Relaxed structures from a DFT study of interstitial O near the interface of SiO2 on Si3N4

They can include metastable forms and reference structures, such as a clean host or a free molecule. Learned potentials proposed many of the starting structures, and made any amorphous part.

A periodic cell (H11N81O76Si97, charge +1, net moment 1 μB), relaxed in HSE06:
265
Lattice="11.3 0 0 0 11.3 0 0.0291 0.0511 25.4063" pbc="T T T"
O 1.597 5.884 0.007
O 6.326 10.101 0.146
Si 6.849 8.564 0.225
O 8.98 5.919 0.306
Si 3.222 9.822 0.327
O 10.401 10.518 0.313
Si 1.125 8.041 0.403
N 10.752 7.842 0.532
Si 9.651 2.298 0.641
O 11.177 2.857 0.823
O 4.945 5.883 0.805
N 4.075 8.339 0.8
Si 1.181 1.841 0.952
N 1.655 9.571 0.981
Si 6.112 4.788 1.082
N 3.871 11.179 1.122
Si 3.546 3.581 1.188
N 8.359 3.164 1.306
Si 5.582 10.891 1.307
Si 9.953 6.586 1.401
O 2.621 2.299 1.514
Si 1.411 5.587 1.574
N 6.336 1.012 1.67
N 5.135 3.449 1.7
N 9.272 0.936 1.767
N 6.558 7.924 1.802
Si 10.532 11.143 1.833
N 11.079 5.351 1.938
N 1.612 7.229 2.008
Si 7.814 1.658 2.069
N 2.688 4.687 2.149
N 0.66 0.814 2.201
N 7.083 5.287 2.433
Si 4.978 8.405 2.355
Si 1.26 9.632 2.65
Si 5.576 2.146 2.753
Si 8.05 3.934 2.82
N 5.234 10.029 2.814
Si 7.355 6.928 2.944
N 9.118 7.098 2.878
N 10.883 9.902 2.922
Si 3.843 11.069 2.922
H 10.283 9.091 3.008
N 1.412 7.908 3.134
N 7.118 2.575 3.416
Si 10.959 4.611 3.483
H 3.667 6.798 3.465
N 2.454 10.339 3.607
N 4.362 1.297 3.67
N 0.868 3.427 3.707
N 4.345 7.514 3.683
Si 0.696 1.699 3.815
N 9.48 3.868 3.789
Si 2.387 4.217 3.761
H 9.739 1.963 4.144
N 10.455 1.319 4.443
N 2.431 5.713 4.541
Si 9.633 6.751 4.516
N 11.171 6.067 4.552
N 6.802 7.408 4.557
Si 1.353 6.961 4.705
N 1.956 1.23 4.926
N 3.432 3.574 4.939
Si 3.537 1.915 5.115
N 8.426 5.595 5.103
Si 5.223 7.256 5.146
H 7.434 2.48 5.219
Si 1.918 10.82 5.189
Si 9.01 4.067 5.493
N 0.338 10.47 5.68
Si 10.275 0.353 5.785
N 9.252 7.818 5.818
Si 3.278 5.051 5.869
Si 7.766 6.892 5.906
N 8.066 2.743 5.981
N 4.835 5.715 5.984
N 1.88 7.704 6.176
N 3.072 10.184 6.289
N 8.916 10.716 6.268
H 10.799 5.113 6.431
H 5.555 10.708 6.42
N 5.058 8.32 6.535
N 4.18 1.576 6.681
N 10.143 4.388 6.685
Si 3.358 8.556 6.801
Si 9.282 9.119 6.882
Si 4.295 11.174 6.991
N 10.714 0.89 7.324
N 2.248 5.189 7.282
Si 5.762 5.307 7.404
N 6.975 6.588 7.369
Si 0.33 10.679 7.396
Si 7.46 2.525 7.569
N 6.052 3.584 7.633
Si 1.827 6.809 7.719
N 7.684 9.191 7.718
Si 7.973 10.929 7.747
Si 6.316 8.169 7.842
N 6.788 0.906 7.921
N 10.748 9.307 7.933
N 1.617 0.245 8.141
Si 4.674 2.588 8.088
N 0.574 3.195 8.257
Si 10.242 3.834 8.265
N 3.159 7.705 8.307
Si 0.522 1.534 8.419
N 8.921 2.75 8.517
Si 1.956 4.1 8.587
N 4.212 10.887 8.707
N 4.877 5.572 8.821
N 3.254 3.117 8.861
N 0.573 6.972 8.902
Si 5.659 0.411 9.249
N 8.874 11.187 9.181
Si 0.235 8.625 9.284
Si 4.292 7.043 9.435
N 5.608 8.177 9.446
Si 2.582 11.001 9.431
Si 9.402 1.484 9.586
N 10.218 4.895 9.603
H 5.257 5.008 9.572
N 5.087 1.903 9.702
N 1.687 9.569 9.845
N 11.082 1.3 9.973
N 1.73 4.886 10.115
H 9.403 4.825 10.193
Si 0.256 5.774 10.19
N 6.464 10.673 10.289
Si 3.546 2.327 10.405
N 2.398 1.02 10.659
Si 8.05 11.197 10.675
Si 5.868 9.161 10.837
N 10.907 8.694 10.872
N 8.432 1.594 10.977
N 3.871 6.515 11.022
H 8.805 7.049 11.02
Si 2.93 5.046 11.331
Si 0.641 0.876 11.377
Si 1.176 9.225 11.45
N 3.652 3.496 11.697
N 11.181 6.275 11.825
Si 9.974 7.549 11.753
O 7.059 8.757 11.896
N 4.478 9.183 11.904
N 8.708 10.772 12.222
Si 3.771 7.651 12.313
N 0.951 10.686 12.263
N 2.043 8.034 12.389
Si 9.076 1.185 12.489
N 10.78 1.603 12.596
O 2.232 5.433 12.756
O 5.584 4.74 12.929
Si 1.159 6.636 12.93
Si 7.448 9.941 12.988
N 6.095 11.062 13.023
Si 4.51 3.534 13.248
N 9.608 8.167 13.303
Si 4.619 10.244 13.313
H 10.182 8.975 13.519
O 3.262 11.109 13.516
O 5.394 2.236 13.567
O 8.03 1.656 13.66
N 4.656 7.061 13.744
Si 1.7 10.738 13.794
Si 6.503 1.151 13.943
Si 6 5.959 13.909
O 7.449 6.745 13.889
Si 0.099 1.875 14.146
O 1.151 3.086 14.228
O 0.852 6.893 14.51
Si 8.414 7.934 14.506
O 0.921 0.562 14.612
O 3.577 3.711 14.605
N 7.582 9.44 14.631
O 1.501 9.428 14.689
N 4.864 9.547 14.891
O 10.225 2.111 15.208
Si 4.53 7.921 15.24
O 6.17 5.152 15.315
Si 2.235 3.267 15.432
O 6.4 0.533 15.454
Si 1.54 8.024 15.471
Si 6.306 10.193 15.609
O 3.063 7.639 15.827
O 9.131 7.75 15.939
O 2.407 1.841 16.245
O 5.642 7.39 16.323
O 1.549 4.345 16.483
Si 6.339 5.958 16.701
Si 10.232 1.961 16.809
O 10.523 5.776 16.81
O 0.852 8.208 16.914
O 8.746 1.538 17.207
Si 9.312 6.765 17.205
O 6.207 9.95 17.217
O 0.078 0.936 17.281
O 7.843 6.069 17.288
Si 1.682 0.863 17.379
Si 0.214 4.644 17.398
O 10.585 3.345 17.52
O 1.951 10.541 17.534
O 5.516 5.13 17.777
Si 1.203 9.218 18.147
O 4.708 2.764 18.276
Si 7.978 1.756 18.599
O 9.652 7.469 18.638
Si 5.846 10.738 18.587
O 4.39 0.133 18.675
O 6.84 0.668 18.745
O 2.281 1.551 18.721
O 7.281 3.219 18.678
Si 5.797 3.876 18.736
O 11.062 9.664 18.745
O 0.556 5.068 18.907
Si 3.862 1.618 19.048
O 2.03 8.371 19.3
Si 9.952 8.79 19.538
O 9.053 1.416 19.754
O 8.53 9.503 19.791
O 5.999 9.787 19.897
O 5.619 4.538 20.195
O 3.74 6.496 20.298
Si 0.703 4.882 20.498
O 4.003 2.101 20.583
Si 2.413 7.409 20.572
O 1.828 3.73 20.673
Si 7.316 9.768 20.841
O 1.238 6.347 20.991
O 10.584 8.669 21.044
Si 4.745 5.516 21.124
Si 8.924 0.894 21.279
O 10.631 4.414 21.288
Si 3.104 3.115 21.447
O 7.617 11.235 21.51
O 10.183 11.259 21.69
O 2.765 8.323 21.881
O 3.909 4.425 22.029
O 5.708 6.422 22.027
O 7.175 8.626 21.984
O 8.874 2.318 22.066
Si 10.784 9.838 22.168
Si 9.985 3.444 22.451
O 1.038 10.109 22.522
O 2.585 2.145 22.618
Si 6.737 7.329 22.862
O 11.189 2.503 22.975
Si 2.168 9.137 23.137
O 8.03 6.425 23.248
Si 1.372 2.63 23.532
O 1.553 4.295 23.545
O 10.086 9.264 23.506
O 9.311 4.275 23.683
O 3.645 6.429 24.032
O 3.237 9.924 24.089
O 1.48 8.121 24.217
Si 2.641 5.185 24.335
Si 8.303 5.32 24.406
N 6.053 7.741 24.39
H 9.466 1.866 24.691
O 1.485 1.62 24.799
O 3.497 4.011 25.041
O 6.898 4.741 25.023
Si 4.652 7.122 25.143
Si 9.945 9.155 25.095
O 8.436 8.741 25.386

A periodic cell (H11N81O76Si97), relaxed in HSE06:
265
Lattice="11.3 0 0 0 11.3 0 0.0291 0.0511 25.4063" pbc="T T T"
O 8.504 6.32 0.087
Si 0.919 7.894 0.083
O 6.134 10.078 0.091
Si 6.799 8.595 0.224
Si 3.145 9.68 0.334
O 10.484 10.544 0.293
N 10.57 7.831 0.403
N 1.583 6.407 0.57
Si 9.616 2.205 0.747
O 4.954 5.883 0.807
N 4.101 8.318 0.874
N 1.595 9.253 0.899
Si 6.078 4.741 1.04
N 3.707 11.112 1.1
Si 1.178 1.957 1.153
N 8.23 3.008 1.229
Si 9.672 6.578 1.196
O 11.048 2.937 1.299
Si 5.433 10.869 1.266
Si 3.459 3.818 1.392
O 10.265 5.083 1.352
N 6.221 0.978 1.604
O 2.6 2.466 1.656
N 5.075 3.465 1.698
N 9.239 0.811 1.808
N 6.564 7.943 1.818
Si 10.595 11.047 1.86
Si 7.729 1.524 2.054
N 0.683 0.749 2.198
Si 1.675 6.257 2.256
N 2.742 4.93 2.429
N 7.093 5.235 2.363
Si 4.989 8.4 2.405
Si 1.319 9.266 2.61
Si 5.49 2.121 2.705
Si 7.988 3.834 2.743
Si 10.868 4.186 2.688
N 9.075 7.115 2.784
N 5.164 10.043 2.807
Si 7.343 6.879 2.917
H 10.281 8.953 2.886
N 10.951 9.714 2.858
Si 3.739 11.039 2.901
N 0.343 5.681 3.216
N 1.76 7.725 3.173
N 7.046 2.494 3.383
H 3.783 6.724 3.507
N 2.375 10.258 3.541
N 4.282 1.279 3.642
N 0.821 3.248 3.565
N 9.482 3.724 3.588
N 4.448 7.444 3.739
Si 0.721 1.569 3.832
Si 2.141 4.282 3.917
H 9.739 1.784 4.082
N 10.465 1.165 4.412
N 11.281 6.382 4.422
Si 9.672 6.78 4.389
N 6.867 7.281 4.575
N 2.364 5.7 4.824
Si 1.51 7.117 4.802
N 1.952 1.116 4.964
N 3.255 3.528 5.037
N 8.585 5.523 5.012
Si 3.493 1.884 5.118
H 7.477 2.489 5.151
Si 5.301 7.16 5.195
Si 1.945 10.701 5.154
Si 9.18 3.976 5.312
N 0.374 10.345 5.686
Si 10.321 0.242 5.773
N 9.303 7.753 5.796
N 8.139 2.738 5.896
Si 7.877 6.756 5.881
Si 3.314 4.98 5.975
N 4.898 5.618 6.023
H 11.084 4.865 6.219
N 3.172 10.14 6.239
N 1.973 7.771 6.317
N 8.96 10.635 6.267
H 5.635 10.673 6.404
N 10.35 4.226 6.5
N 5.159 8.241 6.581
N 4.23 1.546 6.665
Si 3.473 8.549 6.873
Si 9.336 9.038 6.872
Si 4.367 11.149 6.947
N 10.78 0.82 7.295
N 2.351 5.199 7.425
Si 5.852 5.23 7.42
N 7.087 6.488 7.359
Si 0.389 10.601 7.388
Si 7.549 2.481 7.485
N 6.133 3.513 7.622
Si 8.04 10.862 7.744
Si 1.938 6.816 7.809
N 7.773 9.12 7.753
N 6.868 0.858 7.891
Si 6.429 8.077 7.854
N 10.788 9.25 7.951
N 1.682 0.18 8.116
Si 4.739 2.541 8.075
Si 10.353 3.787 8.131
N 0.673 3.135 8.222
Si 0.594 1.475 8.373
N 9.015 2.719 8.428
N 3.282 7.701 8.393
Si 2.019 4.057 8.635
N 4.279 10.841 8.677
N 3.337 3.092 8.877
N 5.006 5.513 8.86
N 0.673 6.966 8.971
Si 5.73 0.366 9.215
N 8.946 11.162 9.166
Si 0.279 8.604 9.306
Si 2.649 10.964 9.412
Si 9.471 1.471 9.532
N 10.292 4.87 9.473
Si 4.41 6.982 9.467
N 5.74 8.097 9.476
H 5.38 4.945 9.61
N 5.156 1.85 9.695
N 11.148 1.273 9.934
N 1.728 9.557 9.854
H 9.408 4.864 9.96
N 1.742 4.804 10.17
Si 0.292 5.731 10.18
N 6.538 10.64 10.27
Si 3.623 2.288 10.401
N 2.462 0.989 10.638
Si 8.118 11.192 10.65
Si 5.952 9.128 10.829
N 8.499 1.595 10.926
N 10.943 8.688 10.896
N 3.928 6.465 11.043
H 8.841 7.041 11.018
Si 0.699 0.867 11.34
Si 2.966 5.008 11.347
Si 1.215 9.219 11.453
N 3.696 3.46 11.707
N 11.203 6.245 11.818
Si 10.009 7.535 11.759
O 7.126 8.76 11.919
N 4.542 9.153 11.886
N 8.758 10.793 12.217
Si 3.81 7.632 12.303
N 0.992 10.69 12.251
Si 9.123 1.209 12.45
N 2.085 8.015 12.372
N 10.836 1.611 12.559
O 2.267 5.416 12.77
Si 1.192 6.62 12.911
O 5.602 4.737 12.953
Si 7.496 9.967 12.985
N 6.136 11.076 12.998
Si 4.527 3.528 13.259
N 9.631 8.15 13.315
Si 4.671 10.238 13.275
H 10.219 8.947 13.535
O 3.326 11.122 13.461
O 8.05 1.695 13.596
O 5.409 2.239 13.596
N 4.668 7.06 13.759
Si 1.767 10.767 13.758
Si 6.541 1.165 13.916
Si 6.012 5.964 13.923
O 7.457 6.757 13.896
Si 0.126 1.876 14.119
O 1.091 3.153 14.28
O 0.878 6.913 14.487
Si 8.417 7.951 14.506
O 1.033 0.618 14.578
O 3.57 3.716 14.6
O 1.561 9.456 14.646
N 7.603 9.467 14.633
N 4.89 9.561 14.868
O 10.198 1.982 15.143
Si 4.542 7.942 15.24
O 6.191 5.168 15.333
O 6.447 0.554 15.431
Si 2.22 3.332 15.442
Si 1.558 8.057 15.436
Si 6.313 10.222 15.608
O 3.072 7.674 15.837
O 9.091 7.788 15.96
O 2.384 1.93 16.29
O 5.654 7.419 16.328
O 1.574 4.449 16.475
Si 10.196 1.986 16.748
Si 6.336 5.981 16.716
O 10.538 5.88 16.823
O 0.811 8.296 16.839
O 8.709 1.62 17.194
Si 9.293 6.817 17.229
O 6.13 10.027 17.222
O 0.045 1.007 17.298
O 10.548 3.427 17.32
O 7.835 6.091 17.322
Si 1.65 0.944 17.402
Si 0.207 4.704 17.352
O 1.92 10.622 17.506
O 5.473 5.154 17.759
Si 1.138 9.302 18.078
O 4.635 2.857 18.483
Si 7.944 1.837 18.588
Si 5.796 10.826 18.6
O 6.811 0.742 18.717
O 7.238 3.293 18.686
O 9.619 7.531 18.658
O 10.991 9.742 18.668
O 4.347 0.229 18.765
O 2.213 1.611 18.768
Si 5.767 3.969 18.799
O 0.511 5.006 18.891
Si 3.77 1.686 19.19
O 1.951 8.444 19.21
Si 9.917 8.878 19.524
O 9.02 1.525 19.745
O 8.492 9.578 19.788
O 5.973 9.878 19.907
O 3.608 6.517 20.116
O 5.666 4.729 20.215
Si 0.596 4.954 20.494
Si 2.324 7.462 20.461
O 3.794 2.113 20.749
O 1.687 3.804 20.808
Si 7.291 9.863 20.85
O 1.119 6.445 20.891
Si 4.645 5.667 21.044
O 10.579 8.792 21.012
Si 8.91 1.003 21.273
O 10.489 4.557 21.252
O 7.609 11.334 21.499
Si 3.004 3.259 21.569
O 10.188 0.086 21.652
O 2.727 8.374 21.748
O 5.428 6.741 21.928
O 3.863 4.576 21.952
O 7.133 8.742 22.006
O 8.853 2.412 22.08
Si 10.774 9.96 22.142
Si 9.908 3.597 22.457
O 1.042 10.211 22.458
Si 6.584 7.427 22.8
O 2.549 2.534 22.921
O 11.177 2.762 22.981
O 7.753 6.323 22.99
Si 2.09 9.115 23.028
O 10.025 9.416 23.46
Si 1.26 3.022 23.731
O 9.221 4.405 23.69
O 1.289 4.681 23.87
O 1.204 8.06 23.895
O 3.155 9.746 24.089
O 3.494 6.556 24.151
Si 8.075 5.392 24.283
N 6.021 7.739 24.392
H 9.841 1.871 24.767
Si 2.375 5.518 24.752
O 6.784 4.638 24.946
O 1.229 1.975 24.97
Si 9.871 9.259 25.053
Si 4.625 7.14 25.185
O 3.221 4.242 25.266
O 8.332 9.053 25.345

A periodic cell (H11N81O76Si97, charge -2), relaxed in HSE06:
265
Lattice="11.3 0 0 0 11.3 0 0.0291 0.0511 25.4063" pbc="T T T"
O 6.228 10.124 0.152
N 1.75 6.519 0.35
Si 6.885 8.634 0.263
Si 3.231 9.744 0.327
Si 9.747 3.079 0.368
N 10.688 7.968 0.45
O 10.396 10.717 0.412
O 8.671 6.332 0.482
O 5.016 5.925 0.772
N 4.169 8.369 0.853
N 1.673 9.314 0.867
Si 1.062 2.079 1.096
O 11.186 3.189 1.143
Si 6.155 4.81 1.069
N 3.782 11.168 1.093
Si 3.446 3.822 1.32
Si 5.528 10.96 1.298
N 8.443 2.951 1.428
Si 9.9 6.739 1.427
N 6.287 1.092 1.576
O 2.539 2.506 1.636
N 5.068 3.541 1.709
N 6.624 7.98 1.857
N 11.129 5.637 2.026
Si 1.477 6.166 1.962
Si 10.453 11.14 2.016
Si 7.861 1.472 2.156
N 0.513 0.969 2.264
N 2.656 4.963 2.319
Si 5.046 8.462 2.391
N 8.956 0.331 2.499
N 7.106 5.253 2.466
Si 1.311 9.225 2.567
Si 5.548 2.185 2.687
Si 8.025 3.845 2.832
N 5.205 10.101 2.816
N 11.028 9.768 2.888
Si 3.76 11.062 2.877
Si 7.392 6.909 2.957
N 9.123 7.165 2.987
N 1.516 7.572 3.083
H 10.313 9.077 3.074
N 7.055 2.54 3.443
Si 10.95 4.666 3.435
H 3.54 7.063 3.498
N 2.384 10.231 3.507
N 4.299 1.306 3.619
N 4.405 7.534 3.709
H 9.698 1.204 3.818
N 0.857 3.49 3.787
N 9.48 3.914 3.76
Si 2.361 4.28 3.85
Si 0.632 1.765 3.86
N 10.417 1.397 4.553
Si 9.644 6.727 4.582
N 6.812 7.348 4.607
N 2.428 5.707 4.738
N 11.165 6.037 4.673
Si 1.339 6.946 4.716
N 1.928 1.185 4.912
N 3.414 3.551 4.997
Si 3.509 1.886 5.076
Si 1.873 10.758 5.08
H 7.419 2.469 5.189
N 8.463 5.552 5.215
Si 5.231 7.214 5.164
Si 9.053 3.994 5.453
N 0.326 10.417 5.704
Si 10.284 0.333 5.804
N 9.242 7.79 5.9
N 8.039 2.727 5.977
Si 3.3 5.002 5.957
N 4.852 5.682 6.05
Si 7.771 6.845 5.953
N 1.855 7.715 6.224
N 3.056 10.167 6.237
H 10.923 4.907 6.328
N 8.925 10.697 6.307
H 5.547 10.689 6.429
N 10.233 4.231 6.636
N 5.051 8.292 6.567
N 4.164 1.553 6.681
Si 3.342 8.547 6.793
Si 9.278 9.098 6.918
Si 4.267 11.151 6.957
N 10.731 0.853 7.354
N 2.271 5.178 7.381
Si 5.779 5.286 7.447
N 6.98 6.573 7.435
Si 0.355 10.641 7.393
Si 7.461 2.508 7.551
N 6.055 3.559 7.682
Si 1.83 6.805 7.736
N 7.672 9.186 7.768
Si 7.97 10.913 7.751
N 6.788 0.884 7.932
Si 6.307 8.155 7.851
N 10.751 9.298 7.985
Si 4.672 2.552 8.079
N 1.631 0.207 8.166
Si 10.264 3.787 8.237
N 0.596 3.152 8.322
N 3.158 7.707 8.334
Si 0.537 1.491 8.434
N 8.921 2.729 8.527
Si 1.963 4.072 8.636
N 4.213 10.852 8.697
N 3.269 3.095 8.891
N 4.886 5.549 8.868
N 0.595 6.962 8.959
Si 5.657 0.377 9.232
N 8.862 11.177 9.201
Si 0.247 8.611 9.31
Si 4.287 7.028 9.439
Si 2.603 10.97 9.438
N 5.602 8.16 9.473
Si 9.407 1.467 9.589
N 10.232 4.862 9.584
H 5.262 4.994 9.625
N 5.09 1.86 9.714
N 1.704 9.55 9.885
N 11.086 1.257 9.993
H 9.356 4.899 10.079
N 1.714 4.836 10.177
Si 0.253 5.744 10.2
N 6.451 10.663 10.318
Si 3.567 2.3 10.412
N 2.415 0.994 10.684
Si 8.039 11.191 10.681
Si 5.862 9.146 10.841
N 10.919 8.684 10.911
N 8.444 1.58 11.002
N 3.865 6.496 11.04
H 8.81 7.048 11.05
Si 0.663 0.848 11.375
Si 2.934 5.025 11.352
Si 1.189 9.207 11.475
N 3.687 3.482 11.711
N 11.176 6.249 11.848
Si 9.989 7.539 11.777
O 7.04 8.735 11.924
N 4.47 9.169 11.924
N 8.702 10.745 12.232
Si 3.774 7.629 12.322
N 0.966 10.669 12.291
N 2.05 8.011 12.417
Si 9.094 1.151 12.498
N 10.792 1.569 12.605
O 2.244 5.415 12.788
O 5.648 4.73 12.925
Si 1.162 6.611 12.937
Si 7.44 9.923 12.999
N 6.092 11.046 13.047
Si 4.565 3.528 13.234
N 9.621 8.164 13.331
Si 4.612 10.23 13.32
H 10.18 8.988 13.521
O 3.271 11.119 13.549
O 5.451 2.235 13.57
O 8.069 1.601 13.705
N 4.68 7.032 13.75
Si 1.708 10.732 13.814
Si 6.035 5.949 13.916
O 7.479 6.743 13.906
Si 6.527 1.126 13.963
Si 0.153 1.874 14.121
O 1.298 3.003 14.099
O 0.841 6.878 14.517
Si 8.427 7.939 14.534
O 0.9 0.532 14.644
O 3.656 3.719 14.608
O 1.536 9.412 14.696
N 7.573 9.431 14.652
N 4.851 9.516 14.89
O 10.351 2.285 15.202
Si 4.535 7.887 15.243
O 6.22 5.138 15.319
Si 2.287 3.253 15.371
O 6.383 0.513 15.473
Si 1.549 8.004 15.466
Si 6.277 10.172 15.623
O 3.066 7.592 15.819
O 9.126 7.762 15.976
O 2.433 1.856 16.234
O 1.532 4.346 16.346
O 5.638 7.355 16.334
Si 6.35 5.93 16.72
Si 10.281 2.03 16.792
O 10.496 5.747 16.759
O 0.864 8.214 16.901
O 8.751 1.646 17.043
O 0.088 0.952 17.245
Si 9.328 6.759 17.229
O 6.105 9.919 17.221
Si 0.26 4.673 17.34
O 7.846 6.08 17.324
Si 1.696 0.882 17.369
O 1.971 10.562 17.491
O 10.668 3.36 17.591
O 5.521 5.066 17.758
Si 1.27 9.219 18.129
Si 7.993 1.739 18.461
O 4.706 2.765 18.455
O 6.829 0.675 18.553
O 7.31 3.199 18.638
Si 5.827 10.747 18.597
O 2.272 1.561 18.721
O 9.736 7.435 18.652
O 4.382 0.145 18.804
Si 5.84 3.874 18.794
O 0.74 5.19 18.768
O 11.144 9.622 18.782
Si 3.821 1.622 19.188
O 2.205 8.395 19.189
O 9.118 1.271 19.503
Si 10.019 8.761 19.58
O 8.573 9.445 19.742
O 6.064 9.812 19.89
O 5.779 4.602 20.215
O 3.919 6.549 20.289
Si 0.775 5.003 20.381
Si 2.581 7.461 20.498
O 1.893 3.859 20.614
O 3.862 2.064 20.734
Si 7.393 9.77 20.827
O 1.348 6.457 20.864
O 10.646 4.557 21.014
Si 9.044 0.893 21.081
O 10.611 8.682 21.096
Si 4.901 5.571 21.173
O 7.729 11.265 21.392
Si 3.075 3.244 21.527
O 10.314 11.297 21.488
O 9.012 2.344 21.721
O 2.92 8.443 21.742
O 4.008 4.487 21.992
O 7.232 8.683 21.989
O 5.891 6.439 22.074
Si 10.886 9.935 22.141
Si 9.842 3.668 22.197
O 1.17 10.242 22.314
O 2.434 2.5 22.777
O 8.706 4.484 22.934
O 11.081 2.957 22.976
Si 6.873 7.396 22.956
Si 2.216 9.201 22.981
O 8.221 6.71 23.454
O 10.196 9.583 23.539
Si 1.216 3.071 23.664
O 1.432 4.73 23.702
O 1.265 8.174 23.795
O 3.66 6.583 24.03
O 3.237 9.833 24.072
Si 8.459 5.361 24.442
N 6.089 7.821 24.411
Si 2.509 5.556 24.597
H 9.755 1.926 24.931
O 1.27 2.009 24.893
O 9.787 4.518 24.992
O 7.012 4.727 25.061
Si 9.936 9.393 25.133
O 3.29 4.267 25.188
Si 4.704 7.19 25.16
O 8.403 9.065 25.298
Si 1.036 8.044 25.393
